InGaZnO₄ [P2/m], Zn-vacancy pair (Zn_Ga–V_O), row-ordered Ga/Zn, charge state +1, at the O site coordinated by 2 Ga (1.88–2.15 Å) and 2 Zn (1.97 Å)
functional: r²SCAN
Zn Bader charge (one atom, 1.1 Å from the defect center): 1.28 e
O Bader charge (one atom, 2.0 Å from the defect center): -1.29 e
O Bader charge (one atom, 2.2 Å from the defect center): -1.28 e
mean Bader charge per atom for 2 O atoms lying 2.5 Å from the defect center: -1.29 e
Ga Bader charge (one atom, 2.7 Å from the defect center): 1.87 e
mean Bader charge per atom for 2 Zn atoms lying 2.9 Å from the defect center: 1.28 e

wurtzite ZnO [P6₃mc], As substitutional on Zn (As_Zn), charge +1, atom: Zn with 4 O at 1.94 to 2.12 Å, 3.2 Å from the defect
functional: r²SCAN
ground-state Bader charge of Zn: 1.27 e
shift in the QTAIM atomic charge of Zn from its value in the defect-free crystal: 0.00 e